Computed values

SnSSe (P2/m) by PBE+D3(BJ) → distance from sulfur to the closest atom in its first coordination shell 2.603 Å, distance from S to its farthest first-shell neighbor 2.609 Å
GaCuSSe (Cc, #9), -1.2% (100) biaxial strain by r²SCAN → hole conductivity effective mass (directional harmonic mean) 0.308 mₑ
Ru$_{2}$Cu$_{3}$AgS$_{6}$ (C2/m, #12) by PET-OMAD-S (machine-learned potential) → lowest Γ-point phonon frequency excluding acoustic modes (imaginary reported as negative) -53.09 1/cm
Sn2S3Se, sheet, +3% biaxial strain in its plane by HSE06@PBE (remark: doubtful) → ionization potential 6.96 eV
TiPbO$_{2}$S (Pmm2, #25) by GGA-PBEsol → average volume per atom 15.9 Å3/atom
anatase HfO$_{2}$ by GGA-PBEsol (remark: doubtful) → hole conductivity effective mass (directional harmonic mean) 1.066 mₑ
Co$_{2}$MgO$_{3}$ (P3m1, #156), pressurized to 16 GPa by GGA-PBEsol → a-axis length 3.120 Å, unit cell dimension c 7.174 Å, density 5.220 g/cm³, average nearest-neighbor distance ⟨d$_{NN}$⟩ 1.861 Å
2H-CrSe$_{2}$, -2% (0001) biaxial strain by rev-vdW-DF2 → a-axis length 3.131 Å, unit cell dimension c 12.89 Å, density 6.371 g/cm³, average nearest-neighbor distance ⟨d$_{NN}$⟩ 2.408 Å, distance from chromium to the closest atom in its first coordination shell 2.408 Å, distance from Cr to its farthest first-shell neighbor 2.408 Å
ordered Mg$_{0.625}$Hg$_{0.375}$ (P6$_{3}$/mcm, #193), shear strain of +1.5% between the [1$\bar{1}$00] and [11$\bar{2}$0] directions by GGA-PBE → shear stress 0.382 GPa
AsNbO$_{4}$ (Pna2$_{1}$, #33), +2.4% [001] uniaxial strain by GGA-PBE → hole conductivity effective mass (directional harmonic mean) 4.393 mₑ
cubic perovskite CaCsF$_{3}$, +2% (001) biaxial strain by GGA-PBEsol → density 4.103 g/cm³, average nearest-neighbor distance ⟨d$_{NN}$⟩ 2.442 Å, distance from calcium to the closest atom in its first coordination shell 2.222 Å, distance from Ca to its farthest first-shell neighbor 2.288 Å, strain component in the direction normal to (001) -0.932 %
Li2CdZnP2 (R3m), -2% biaxial strain in the (0001) plane by GGA-PBEsol → E$_{strained}$ − E$_{unstrained}$ 6.527 meV atom⁻¹, average in-plane normal stress (+ tensile, − compressive) -3.115 GPa
CdPbS$_{2}$ (R$\bar{3}$m, #166) by GGA-PBEsol → ΔH$_{f}$ -0.54 eV atom⁻¹
Ru11Rh (Amm2) by GFN1-xTB (tight binding) → average volume per atom 14.1 Å3/atom
B3 AlP, keeping the GaP lattice by HSE06@PBE → computed minimum direct band gap 3.981 eV [measured: unstrained AlP (cubic, F-43m): smallest direct gap 3.6 eV (4.2 K, at Γ point)]
MgLiH$_{2}$ (P4/mmm, #123) by WC (remark: doubtful: it includes the strain energy of another functional's geometry) → ΔH$_{f}$ -0.04 eV atom⁻¹
CoTi (Pm-3m), on the lattice of CoFe by GGA-PBE (remark: doubtful) → DOS spin polarization near E$_{F}$ 1.82 %
ordered ZnIn$_{1.5}$Al$_{0.5}$O$_{4}$ (R$\bar{3}$m, #166) by PBEsol+U → computed minimum direct band gap 1.718 eV
VFeO$_{4}$ (Cmcm, #63) by r2SCAN0 (remark: not the ground state) → net magnetization 0.83 μB/atom
Sn$_{2}$PbSrO$_{6}$ (P4/mmm, #123) by r²SCAN → conduction-band effective mass 0.26 mₑ
ordered Cd$_{0.5}$Mg$_{0.5}$S$_{0.75}$Te$_{0.25}$ (P3m1, #156) by GGA-PBE → lowest Γ-point phonon frequency excluding acoustic modes (imaginary reported as negative) 26.57 1/cm
Zr$_{2}$PbSrO$_{6}$ (Pmm2, #25) by GGA-PBEsol (remark: doubtful) → conduction-band effective mass 1.27 mₑ
ordered In$_{0.25}$Ga$_{0.75}$Se$_{0.75}$S$_{0.25}$ (P3m1, #156) by SevenNet-l3i5+D3(BJ) (machine-learned potential) → bulk modulus B 36 GPa
Sr3HfSnO7 (I4mm), +2.25% biaxial strain in the (001) plane by revPBE → hole conductivity effective mass (directional harmonic mean) 1.401 mₑ
ordered NbS$_{1.5}$Se$_{0.5}$ (P3m1, #156) by GGA-PBE → DOS within ~0.2 eV of E$_{F}$ 0.889 states/eV per atom
ordered Cd$_{0.75}$Zn$_{0.25}$S (P$\bar{4}$3m, #215), shear strain of +4.5% between the [001] and [110] directions by GGA-PBEsol (remark: doubtful) → ε$_{s}$ 9.8
Mo$_{2}$Ni (Fm$\bar{3}$m, #225) by PET-OMat-S (machine-learned potential) → average volume per atom 15.8 Å3/atom
AlMoTiC (P$\bar{3}$m1, #164) by PBE+rVV10L → DOS within ~0.2 eV of E$_{F}$ 0.305 states/eV per atom
Ni2AgSn (Fm-3m) by r²SCAN → second-order elastic constant C$_{44}$ 77.01 GPa, VRH Poisson's ratio 0.391
NbZnLa$_{2}$O$_{6}$ (P4/mmm, #123) by PET-OMat-S (machine-learned potential) → lowest Γ-point phonon frequency excluding acoustic modes (imaginary reported as negative) -106.7 1/cm
SnNiCuPd (F$\bar{4}$3m, #216), pressurized to 5 GPa by SCAN → computed band gap 0.00 eV
Ir2NiSi6 (I4/mmm) by AM05 (remark: doubtful: it includes the strain energy of another functional's geometry) → ΔH$_{f}$ -0.56 eV atom⁻¹